Calculated properties

## monoclinic GeSbTe₃ in P2₁/m, no. 11, at 2 GPa
LDA results
lowest optical phonon at the zone centre (negative if imaginary): 44.29 cm⁻¹

## Cu2SnSb in R-3m
r2SCAN results
remark: doubtful: it relaxed to a cell whose proportions differ from the given one's by over 8%
lowest optical phonon at the zone centre (negative if imaginary): 87.24 cm⁻¹

## In7P2As4Sb in R3m
r2SCAN results
lowest optical phonon at the zone centre (negative if imaginary): 24.25 cm⁻¹
mean lattice thermal conductivity at 300 K: 12.93 W/(m K)
lattice thermal conductivity across the c axis at 300 K: 13.65 W/(m K)
lattice thermal conductivity along the c axis at 300 K: 11.49 W/(m K)
mean lattice thermal conductivity at 300 K with a single isotope of each element: 12.97 W/(m K)

## monoclinic CdNa₂Se₂SiTe₂ in C2, no. 5
PBEsol results
lowest optical phonon at the zone centre (negative if imaginary): 48.73 cm⁻¹
mean electronic relative permittivity: 7.244
long-wavelength refractive index (mean over directions): 2.692

## YNi3Au2 in P6/mmm
PBEsol results
lowest optical phonon at the zone centre (negative if imaginary): -33.40 cm⁻¹

## monoclinic ordered Mg₁.₅Zn₀.₅SiO₄ in Cm, no. 8, uniaxial [001] strain of +3%
HSE06 results
lowest optical phonon at the zone centre (negative if imaginary): 80.72 cm⁻¹

## monoclinic CGeSi₃Sn₅ in Cm, no. 8
PET-OMat-S (machine-learned potential) results
lowest optical phonon at the zone centre (negative if imaginary): 48.59 cm⁻¹

## Mg4LaAl3 in P4/mmm
PET-MAD-S 1.6 (machine-learned potential) results
lowest optical phonon at the zone centre (negative if imaginary): 87.46 cm⁻¹

## rhombohedral BiInS₆Sb₂ in R3m, no. 160
r2SCAN+D3(BJ) results
lowest optical phonon at the zone centre (negative if imaginary): 18.42 cm⁻¹

## Zr2CSb in P63/mmc
HSE06 results
lowest optical phonon at the zone centre (negative if imaginary): 82.77 cm⁻¹

## rhombohedral ordered Sr₁.₇₅Ca₀.₂₅As in R3m, no. 160
HSE06 results
lowest optical phonon at the zone centre (negative if imaginary): 49.42 cm⁻¹

## Cd2Hg2S3Se in Pmm2
r2SCAN results
lowest optical phonon at the zone centre (negative if imaginary): 21.56 cm⁻¹
mean lattice thermal conductivity at 300 K: 1.198 W/(m K)
mean lattice thermal conductivity at 300 K with a single isotope of each element: 1.206 W/(m K)

## hexagonal Ag₂Ti in P6/mmm, no. 191
MACE-MPA-0 (machine-learned potential) results
lowest optical phonon at the zone centre (negative if imaginary): -29.77 cm⁻¹

## orthorhombic GaO₆Y₃ in Cmc2₁, no. 36
PBEsol results
lowest optical phonon at the zone centre (negative if imaginary): 91.49 cm⁻¹

## TiIrRhIn in I-4m2, +1% biaxial strain in the (001) plane
PBEsol results
lowest optical phonon at the zone centre (negative if imaginary): 136.8 cm⁻¹

## Zr2VS2Se4 in P3m1
rVV10 results
lowest optical phonon at the zone centre (negative if imaginary): -90.51 cm⁻¹